Computed values

When an O atom (neighbours Ga at 1.89 Å (which has 3 O), Zn at 2.03 Å (4 O), Ga at 2.10 Å (5 O), In at 2.28 Å (6 O); 2.68 Å from the defect) at an O vacancy (charge +1; the missing O was bonded to 1 In, 1 Ga and 2 Zn; nearest metals Ga at 1.7 Å, In at 2.4 Å, Zn at 2.4 Å, Zn at 2.9 Å and Zn at 3.4 Å) in amorphous InGaZnO₄ generated with a cooling rate of 270 K/ps is calculated with LAK on r2SCAN geometries (remark: a learned potential made the glass; the structure isn't a minimum in HSE06; this form is never the stable one in HSE06), the net s spin on the atom (in its PAW sphere) is 0.005 electrons and the net p spin on the atom (in its PAW sphere) is 0.051 electrons.

We ran r2SCAN on a Ga atom (neighbours O at 1.83, 1.85 and 1.92 Å; nearest metal Ga at 2.79 Å; 1.84 Å from the defect) with the most spin in its sphere at an O vacancy holding one H (charge 0; as H on metal; the missing O was bonded to 2 Ga and 1 Zn; nearest metals Ga at 1.6 Å, Ga at 1.8 Å, Zn at 2.2 Å, Ga at 2.9 Å and Ga at 3.1 Å) in amorphous Ga-Zn oxide (Ga:Zn = 5:1) (remark: a learned potential made the glass; it may ionize in a larger cell; this form is never the stable one in HSE06) and found that its net s spin on the atom (in its PAW sphere) is 0.151 electrons, its net p spin on the atom (in its PAW sphere) is 0.110 electrons and its net d spin on the atom (in its PAW sphere) is 0.006 electrons.

We ran LAK on r2SCAN geometries on a Zn atom (neighbours O at 1.90, 1.92 and 2.00 Å; nearest metal Ga at 2.63 Å; 4.88 Å from the defect) at an O vacancy holding one H (charge 0; as H on metal; the missing O was bonded to 1 Ga and 2 Zn; nearest metals Zn at 1.5 Å, Zn at 2.1 Å, Ga at 2.7 Å, Ga at 3.0 Å and Ga at 3.4 Å) in non-crystalline Ga-Zn oxide of metal composition Ga:Zn = 1:1 (remark: a learned potential made the glass; this form is never the stable one in HSE06) and found that its net s spin on the atom (in its PAW sphere) is 0.038 electrons, its net p spin on the atom (in its PAW sphere) is 0.054 electrons and its net d spin on the atom (in its PAW sphere) is 0.021 electrons.

We ran HSE06 on r2SCAN geometries on an O atom (neighbours Ga at 1.80 Å (which has 3 O), Zn at 1.98 Å (4 O), In at 2.12 Å (5 O); 2.98 Å from the defect) at an O vacancy (charge +1; the missing O was bonded to 1 In, 1 Ga and 2 Zn; nearest metals Ga at 2.0 Å, Zn at 2.1 Å, Zn at 2.3 Å, In at 2.6 Å and Ga at 3.3 Å) in amorphous indium gallium zinc oxide with an atomic ratio of In:Ga:Zn = 3:1:2 (remark: a learned potential made the glass; this form is never the stable one in HSE06) and found that its net s spin on the atom (in its PAW sphere) is 0.007 electrons and its net p spin on the atom (in its PAW sphere) is 0.079 electrons.

We ran r2SCAN on an O atom (neighbours Zn at 2.01 Å (which has 4 O), In at 2.18 Å (4 O), In at 2.22 Å (5 O), In at 2.25 Å (6 O); 3.3 Å from the defect) at an O vacancy (charge +1; the missing O was bonded to 2 In and 2 Zn; nearest metals Zn at 2.0 Å, In at 2.1 Å, In at 2.4 Å, Zn at 2.8 Å and In at 3.4 Å) in amorphous indium gallium zinc oxide with an atomic ratio of In:Ga:Zn = 2:1:3 (remark: a learned potential made the glass; it may ionize in a larger cell; this form is never the stable one in HSE06) and found that its net s spin on the atom (in its PAW sphere) is 0.012 electrons and its net p spin on the atom (in its PAW sphere) is 0.051 electrons.

We ran r2SCAN on an In atom (neighbours O at 2.01, 2.07, 2.07 and 2.25 Å; nearest metal Zn at 3.16 Å; 2.31 Å from the defect) at an O vacancy (charge +1; the missing O was bonded to 1 In, 1 Ga and 1 Zn; nearest metals Ga at 1.6 Å, In at 2.3 Å, Zn at 2.6 Å, Ga at 3.4 Å and Zn at 3.5 Å) in amorphous indium gallium zinc oxide with an atomic ratio of In:Ga:Zn = 2:1:1 (remark: a learned potential made the glass; this form is never the stable one in HSE06) and found that its net s spin on the atom (in its PAW sphere) is 0.008 electrons, its net p spin on the atom (in its PAW sphere) is 0.018 electrons and its net d spin on the atom (in its PAW sphere) is 0.011 electrons.

We ran LAK on r2SCAN geometries on an In atom (neighbours O at 2.12, 2.13, 2.15, 2.19 and 2.37 Å; nearest metal In at 3.38 Å; 2.23 Å from the defect) at an O vacancy (charge +1; the missing O was bonded to 3 In; nearest metals In at 1.7 Å, In at 2.2 Å, In at 2.3 Å, In at 3.2 Å and In at 3.6 Å) in amorphous In-Ga-Zn oxide (In:Ga:Zn = 10:1:1) (remark: a learned potential made the glass; this form is never the stable one in HSE06) and found that its net s spin on the atom (in its PAW sphere) is 0.005 electrons, its net p spin on the atom (in its PAW sphere) is 0.009 electrons and its net d spin on the atom (in its PAW sphere) is 0.008 electrons.

When a Zn atom (neighbours O at 1.95, 1.95 and 1.98 Å; nearest metal Zn at 2.65 Å; 1.37 Å from the defect) with the most spin in its sphere at an O vacancy (charge +1; the missing O was bonded to 1 Ga and 3 Zn; nearest metals Zn at 1.4 Å, Zn at 2.1 Å, Zn at 2.2 Å, Ga at 2.3 Å and Zn at 3.4 Å) in amorphous Ga-Zn oxide (Ga:Zn = 1:5) is calculated with LAK on r2SCAN geometries (remark: a learned potential made the glass; this form is never the stable one in HSE06), the net s spin on the atom (in its PAW sphere) is 0.072 electrons, the net p spin on the atom (in its PAW sphere) is 0.073 electrons and the net d spin on the atom (in its PAW sphere) is 0.000 electrons.